At the r²SCAN level, Li4P2Sr in R-3m shows a pressure derivative of the band gap of -17.3 meV/GPa, a calculated derivative of the band gap with respect to ln V of 0.76 eV, a calculated logarithmic volume derivative of the minimum direct bandgap of -1.26 eV and a hydrostatic bulk modulus of 44.1 GPa.

At the r²SCAN+rVV10 level, SbAsP2 in Cm shows a pressure derivative of the band gap of -216 meV/GPa, a calculated derivative of the band gap with respect to ln V of 5.09 eV and a hydrostatic bulk modulus of 23.6 GPa.

According to r²SCAN, Ta2NbO6 in P42/mnm has a pressure derivative of the band gap of -9.7 meV/GPa, a calculated derivative of the band gap with respect to ln V of 2.39 eV, a calculated logarithmic volume derivative of the minimum direct bandgap of 1.79 eV, a relative change in magnetic moment per unit volumetric strain, (dM/M)/(dV/V) of 2.05 and a hydrostatic bulk modulus of 248 GPa.

At the r²SCAN+rVV10 level, C2H2AgClN2S2 in P2_12_12_1 shows a pressure derivative of the band gap of -81.4 meV/GPa, a calculated derivative of the band gap with respect to ln V of 1.56 eV, a calculated logarithmic volume derivative of the minimum direct bandgap of 0.17 eV and a hydrostatic bulk modulus of 19.2 GPa.

According to r²SCAN+U, MnMoF6 in R-3 has a pressure derivative of the band gap of -34.0 meV/GPa, a calculated derivative of the band gap with respect to ln V of 0.54 eV, a calculated logarithmic volume derivative of the minimum direct bandgap of 0.08 eV, a relative change in magnetic moment per unit volumetric strain, (dM/M)/(dV/V) of 0.01 and a hydrostatic bulk modulus of 15.8 GPa.

At the r²SCAN+U level, CaFe3O5 in Cmcm shows a pressure derivative of the band gap of -13.2 meV/GPa, a calculated derivative of the band gap with respect to ln V of 2.24 eV, a calculated logarithmic volume derivative of the minimum direct bandgap of 2.24 eV, a relative change in magnetic moment per unit volumetric strain, (dM/M)/(dV/V) of 0.09 and a hydrostatic bulk modulus of 170 GPa.

According to r²SCAN+U, BaZnVF7 in P21/c has a pressure derivative of the band gap of -2.7 meV/GPa, a calculated derivative of the band gap with respect to ln V of 0.18 eV, a calculated logarithmic volume derivative of the minimum direct bandgap of 0.16 eV, a relative change in magnetic moment per unit volumetric strain, (dM/M)/(dV/V) of 0.01 and a hydrostatic bulk modulus of 65.9 GPa.

According to r²SCAN, CoPS in Pbca has a pressure derivative of the band gap of 4.4 meV/GPa, a calculated derivative of the band gap with respect to ln V of -0.67 eV, a calculated logarithmic volume derivative of the minimum direct bandgap of -0.95 eV and a hydrostatic bulk modulus of 153 GPa.

According to r²SCAN+rVV10, C12H8Ag2N4 in C2/c has a pressure derivative of the band gap of -140 meV/GPa, a calculated derivative of the band gap with respect to ln V of 3.30 eV, a calculated logarithmic volume derivative of the minimum direct bandgap of 1.99 eV and a hydrostatic bulk modulus of 23.6 GPa.

At the r²SCAN level, AlO4V in P2/c shows a pressure derivative of the band gap of 4.9 meV/GPa, a calculated derivative of the band gap with respect to ln V of -1.17 eV, a calculated logarithmic volume derivative of the minimum direct bandgap of -1.55 eV and a hydrostatic bulk modulus of 237 GPa.

At the r²SCAN level, AgAlSe2 in R-3m shows a pressure derivative of the band gap of 1.8 meV/GPa, a calculated derivative of the band gap with respect to ln V of -0.10 eV and a hydrostatic bulk modulus of 57.7 GPa.

According to r²SCAN+rVV10, H4O12S3Sr in P-1 has a pressure derivative of the band gap of 99.5 meV/GPa, a calculated derivative of the band gap with respect to ln V of -2.14 eV, a calculated logarithmic volume derivative of the minimum direct bandgap of -2.41 eV and a hydrostatic bulk modulus of 21.5 GPa.

At the r²SCAN+rVV10 level, BiNaSSe in R3m shows a pressure derivative of the band gap of 17.1 meV/GPa, a calculated derivative of the band gap with respect to ln V of -0.73 eV, a calculated logarithmic volume derivative of the minimum direct bandgap of 0.78 eV and a hydrostatic bulk modulus of 42.8 GPa.

According to r²SCAN+rVV10, H2O4S in C2/c has a pressure derivative of the band gap of 107 meV/GPa, a calculated derivative of the band gap with respect to ln V of -1.83 eV, a calculated logarithmic volume derivative of the minimum direct bandgap of -2.97 eV and a hydrostatic bulk modulus of 17.1 GPa.

According to r²SCAN, O9P3Te in Cc has a pressure derivative of the band gap of 29.5 meV/GPa, a calculated derivative of the band gap with respect to ln V of -0.67 eV, a relative change in magnetic moment per unit volumetric strain, (dM/M)/(dV/V) of 0.05 and a hydrostatic bulk modulus of 22.8 GPa.

According to r²SCAN+rVV10, pyrite-type MgTe2 has a pressure derivative of the band gap of -50.3 meV/GPa, a calculated derivative of the band gap with respect to ln V of 2.19 eV, a calculated logarithmic volume derivative of the minimum direct bandgap of 2.06 eV and a hydrostatic bulk modulus of 43.6 GPa.

According to r²SCAN+U, Co3O6Y in C2/m has a pressure derivative of the band gap of 9.6 meV/GPa, a calculated derivative of the band gap with respect to ln V of -1.63 eV, a calculated logarithmic volume derivative of the minimum direct bandgap of -1.25 eV and a hydrostatic bulk modulus of 169 GPa.

According to r²SCAN+rVV10, C12H25Cl3CuN4 in R3 has a pressure derivative of the band gap of -3.3 meV/GPa, a calculated derivative of the band gap with respect to ln V of 0.06 eV, a calculated logarithmic volume derivative of the minimum direct bandgap of -0.70 eV and a hydrostatic bulk modulus of 19.3 GPa.

At the r²SCAN level, Ag2F4Sr in C2/m shows a pressure derivative of the band gap of -66.1 meV/GPa, a calculated derivative of the band gap with respect to ln V of 0.86 eV, a calculated logarithmic volume derivative of the minimum direct bandgap of 1.12 eV and a hydrostatic bulk modulus of 13.0 GPa.

At the r²SCAN level, SrCu2GeS4 in C2 shows a pressure derivative of the band gap of -55.4 meV/GPa, a calculated derivative of the band gap with respect to ln V of 2.30 eV, a calculated logarithmic volume derivative of the minimum direct bandgap of 2.30 eV and a hydrostatic bulk modulus of 41.5 GPa.

According to r²SCAN, CsCu3Dy2S5 in Cmcm (remark: 4f levels left out) has a pressure derivative of the band gap of -14.6 meV/GPa, a calculated derivative of the band gap with respect to ln V of 0.80 eV, a calculated logarithmic volume derivative of the minimum direct bandgap of 0.80 eV and a hydrostatic bulk modulus of 55.1 GPa.

According to r²SCAN+rVV10, C14H16N2O8Zn in P-1 has a pressure derivative of the band gap of -14.8 meV/GPa, a calculated derivative of the band gap with respect to ln V of 0.26 eV, a calculated logarithmic volume derivative of the minimum direct bandgap of 0.16 eV and a hydrostatic bulk modulus of 17.8 GPa.

At the r²SCAN+rVV10 level, Se2Te in C2 shows a pressure derivative of the band gap of -202 meV/GPa, a calculated derivative of the band gap with respect to ln V of 3.43 eV, a calculated logarithmic volume derivative of the minimum direct bandgap of 4.18 eV and a hydrostatic bulk modulus of 17.0 GPa.

At the r²SCAN+rVV10 level, C10H10Cd2N4O10 in P21/c shows a pressure derivative of the band gap of -43.3 meV/GPa, a calculated derivative of the band gap with respect to ln V of 1.10 eV, a calculated logarithmic volume derivative of the minimum direct bandgap of -0.04 eV and a hydrostatic bulk modulus of 25.5 GPa.